## Tl2ThPuSe4 (P2/m)
r2SCAN+rVV10 results
formation energy: -1.39 eV atom⁻¹

## PaIO6 (R-3)
r2SCAN results
mean Bader basin volume V_Bader of Pa: 15.9 Å3
mean Bader basin volume V_Bader of I: 8.2 Å3
mean Bader basin volume V_Bader of O: 15.9 Å3

## Ni3VTe4 (P-43m)
r2SCAN results
volume per atom: 23.3 A^3/atom

## CuAs (P6_3/mmc)
r2SCAN results
D(EF): 0.42 per eV per atom

## Mg2Pd5Ag (I4/mmm)
r2SCAN results
ε2 at 0.5 eV excluding the intraband (Drude) term: 56
ε2 at 0.75 eV excluding the intraband (Drude) term: 37
ε2 at 1 eV excluding the intraband (Drude) term: 23
ε2 at 1.25 eV excluding the intraband (Drude) term: 14
ε2 at 1.5 eV excluding the intraband (Drude) term: 14
ε2 at 2 eV excluding the intraband (Drude) term: 18

## In5Sn (C2/m)
r2SCAN results
average partial charge on indium by Bader partitioning: 0.03 e
average partial charge on tin by Bader partitioning: -0.15 e

## Hf2TiIn (P4/mmm)
r2SCAN results
Ti spin moment magnitude (with SOC): 1.12 μB

## La2Ir2Al (Cmce)
r2SCAN results
unscreened free-electron (Drude) plasma energy: 3.27 eV
lowest of the three principal unscreened plasma energies: 2.73 eV
lowest-energy plasmon: 12.92 eV
absorptance averaged over the solar spectrum in the opaque limit: 45 %
T_vis of a 10 nm film: 24 %
width of the energy range where the principal components of Re ε differ in sign: 0.00 eV

## Rb3KTc2O8 (P-3m1)
r2SCAN results
E_above_hull: 8 meV atom⁻¹
cohesive energy of the solid: 4.57 eV atom⁻¹
mass per unit volume: 3.73 g/cm³

## Ag2Pt3O8 (C2/m)
r2SCAN results
D(EF): 0.22 per eV per atom

## Cs2HfCl8 (C2/m)
r2SCAN+rVV10 results
conduction-band density-of-states effective mass: 10 m_0
effective conduction band density of states (300 K): 8.4e+20 cm⁻³
energy separation to the next conduction band: 1.39 eV
valence-band hole effective mass: 3.2 m_0
mh* (DOS): 4.3 m_0
effective density of states in the valence band at 300 K: 2.2e+20 cm⁻³

## Ca3SiAs4 (Pnma)
r2SCAN results
average partial charge on calcium by Bader partitioning: 1.44 e
average partial charge on silicon by Bader partitioning: 1.19 e
average partial charge on arsenic by Bader partitioning: -1.38 e

## Ta5NbW6 (Immm)
r2SCAN results
unscreened free-electron (Drude) plasma energy: 7.62 eV
lowest of the three principal unscreened plasma energies: 7.44 eV
plasmonic figure of merit −ε′/ε″ at 633 nm: 0.23
absorptance averaged over the solar spectrum in the opaque limit: 35 %
T_vis of a 10 nm film: 28 %
width of the energy range where the principal components of Re ε differ in sign: 0.00 eV

## TiAl (titanium aluminide) (Pmma)
r2SCAN results
volume per atom: 16.2 A^3/atom

## C4H14Cl2N2S2Te (P-1)
r2SCAN+rVV10 results
C 2p electron count per atom (filled states): 2.9
band center ε_2p − E_VBM of occupied C states: -5.77 eV
H 1s electron count per atom (filled states): 0.6
band center ε_1s − E_VBM of occupied H states: -6.59 eV
N 2p electron count per atom (filled states): 3.8
band center ε_2p − E_VBM of occupied N states: -8.25 eV

## CaNi2Zn4 (I4/mmm)
r2SCAN results
formation energy: -0.21 eV atom⁻¹

## Sr4ZrN4 (P-1)
r2SCAN results
bulk modulus K: 73 GPa

## HfMn3B2 (P6/mmm)
r2SCAN results
Vzz at the Hf nucleus: -5.82 ×10²¹ V/m²
EFG asymmetry parameter η at the Hf site: 0.00
absolute value of the nuclear quadrupole coupling constant of hafnium: 474 MHz
maximum hafnium nuclear quadrupole resonance (NQR) frequency: 102 MHz
Vzz at the Mn nucleus: -7.68 ×10²¹ V/m²
EFG asymmetry parameter η at the Mn site: 0.48

## C2H6N2S (P-1)
r2SCAN+rVV10 results
C24: -1.4 GPa
C25: -0.9 GPa
C26: -1.2 GPa
C34: 0.6 GPa
C35: -2.3 GPa
C36: -1.9 GPa

## MgSO4·5H2O (P-1)
r2SCAN+rVV10 results
formation energy: -1.40 eV atom⁻¹

## RbMgAsO4·6H2O (Pmn21)
r2SCAN+rVV10 results
E_above_hull: 0.0 meV atom⁻¹
cohesive energy of the solid: 3.89 eV atom⁻¹
mass per unit volume: 2.46 g/cm³

## Cs2HfTe3 (Cmcm)
r2SCAN + spin-orbit coupling results
r²SCAN energy gap with spin-orbit interaction: 1.16 eV

## Zr5InSb2 (I4/mcm)
r2SCAN results
ε2 at 3 eV excluding the intraband (Drude) term: 11
ε2 at 5 eV excluding the intraband (Drude) term: 9.4

## BiSc4N3 (P6_3/mmc)
r2SCAN results
volume per atom: 14.4 A^3/atom

## C13H10FNO (P-1)
r2SCAN+rVV10 results
conduction-band density-of-states effective mass: 7.8 m_0
effective conduction band density of states (300 K): 5.5e+20 cm⁻³
energy separation to the next conduction band: 0.00 eV
valence-band hole effective mass: 9.7 m_0
mh* (DOS): 10 m_0
effective density of states in the valence band at 300 K: 8.1e+20 cm⁻³

## MgZr4Ag (P4/mmm)
r2SCAN results
volume per atom: 22.3 A^3/atom

## ErSeF (Pnma)
r2SCAN results
mean Bader basin volume V_Bader of Er: 14.3 Å3
mean Bader basin volume V_Bader of Se: 34.6 Å3
mean Bader basin volume V_Bader of F: 12.8 Å3

## CsSbF6 (cesium hexafluoroantimonate) (R-3)
r2SCAN results
calculated Eg^dir (with SOC): 6.45 eV

## MgAs2S4 (C2/m)
r2SCAN+rVV10 shifted to the HSE06 gap results
refractive index at 589 nm in a direction 5° from the a axis: 2.62
refractive index at 589 nm nearly normal to the ab plane: 2.89
b-axis refractive index at 589 nm: 3.60

## Pd7GeAs2 (I4/mmm)
r2SCAN results
mean interband ε″ (800–2500 nm): 48

## MnRhPtCu (Pmmm)
r2SCAN results
maximum spin moment within an atomic sphere: 3.87 μB

## La4AuTe2Se (P2/m)
r2SCAN+rVV10 results
width of the energy range where the principal components of Re ε differ in sign: 0.00 eV
mean interband ε″ (800–2500 nm): 22